DFT results

Ni3 Pt1 Si4(001) surface [No. 11], 11.3 Å thick film by r²SCAN+rVV10 → vacuum work function 4.7 eV
Ru3 Ta1 [No. 221] by revTPSS → electronic density of states near the Fermi level (within about 0.4 eV) 1.111 states/eV per atom
ordered InP₀.₂₅As₀.₂₅Sb₀.₅ [No. 156], Bi incorporated on the As sublattice, substitution level 1/4 by MACE-MPA-0+D3(BJ) (machine-learned potential) → substitution energy 0.7 eV
Cu1 In4 Mg1 [No. 140] by optB88-vdW → electronic density of states near the Fermi level (within about 0.4 eV) 0.318 states/eV per atom
Co1 Mg1 O6 Y2 [No. 148] by r²SCAN-L → net magnetic moment μ 0.1 μB per atom
Bi2 O10 Se3 [No. 15], Au incorporated on the Se sublattice (4-fold site), substitution level 1/6 by PBEsol0 → calculated widest band gap in the vicinity of the Fermi level 2.152 eV, calculated ε(lowest unoccupied) − ε(highest occupied) 1.857 eV, net spin magnetic moment per cell 3 Bohr magnetons, max. atomic spin moment m_s 0.682 Bohr magnetons
TlPS3 [Immm], (110) surface, 10.2 Å film by r²SCAN → ionization potential (IP) 5.9 eV
TaW2Mo [P4mm], (110) surface, 9.0 Å film by r²SCAN+D3(BJ)-ATM → vacuum work function 4.7 eV
O4 Pb1 U1 [No. 57] by GGA-PBEsol → cell parameter a 5.556 Å, b 7.936 Å, c-axis length 8.189 Å
ordered MgS₀.₅Te₀.₅(11-20) surface [No. 160], 6.4 Å thick film by HISS+SOC → calculated direct band gap 3.407 eV
In2 Se1 [No. 12], Cd incorporated on the In sublattice (next to 4 In and 2 Se), substitution level 1/16 by r²SCAN (remark: doubtful: it includes the strain energy of another functional's geometry) → substitution energy -0.1 eV
BaTaRhO6 [P312] by HISS → max. atomic spin moment m_s 1.215 Bohr magnetons
Mo1 Pd2(0001) surface [No. 166], 6.7 Å thick film by HSE → electronic density of states near the Fermi level (within about 0.2 eV) 0.800 states/eV per atom
ZrNbGa [P4/nmm], (100) surface, 7.6 Å film by HSE (remark: doubtful: it includes the strain energy of another functional's geometry) → surface energy γ 2.2 J m-2
ordered Ta₀.₅Nb₂.₅Cd₂ [No. 65] by r²SCAN → crystal density 9.456 g/cm³, mean NN distance 2.859 Å, cell parameter a 4.791 Å, b 16.76 Å, c-axis length 4.791 Å, mean interatomic distance between tantalum and its 8 nearest neighbouring atoms 2.789 Å
Co4 Ga4 Hf4 Ir3 Rh1 [No. 215] by PET-OMat-S (machine-learned potential) → polycrystalline shear wave velocity 1.969 km s⁻¹, Debye temperature Θ_D from the average sound velocity 268.1 K